Simulation summary

Within rev-vdW-DF2, Al(C2H5)2Cl adsorbed on Al/Ir-terminated IrAl(110) (remark: this method missed its lab check on binding energies) is found to have an adsorption free energy in the harmonic approximation at 300 °C and 10 Pa of -0.36 eV and an adsorption free energy in the harmonic approximation at 400 °C and 10 Pa of -0.07 eV.

Within transition-state theory on rev-vdW-DF2//r²SCAN+rVV10, the reaction AsH3(g) → AsH2* + H* (dissociative adsorption; AsH2 goes to the Ga atom and H to the N atom) at two bonded surface atoms (bare Ga and bare N) on unpassivated clean GaAs(110) surface (surface supercell of 1.35 nm²) (remark: r2SCAN+rVV10 missed its lab check on barriers) is found to have a base-10 logarithm of the per-site rate (s⁻¹, per free site) of barrier crossing from the gas at 1 Torr and 400 °C of 0.7, a base-10 logarithm of the per-site rate (s⁻¹, per free site) of barrier crossing from the gas at 1 Torr and 550 °C of 1.2, a base-10 logarithm of the per-site rate (s⁻¹, per free site) of barrier crossing from the gas at 1 Torr and 700 °C of 1.5, a common logarithm of the rate constant in s⁻¹ for the adsorbed reactant to cross the barrier at 400 °C of 7.5, a common logarithm of the rate constant in s⁻¹ for the adsorbed reactant to cross the barrier at 550 °C of 8.4 and a common logarithm of the rate constant in s⁻¹ for the adsorbed reactant to cross the barrier at 700 °C of 9.1.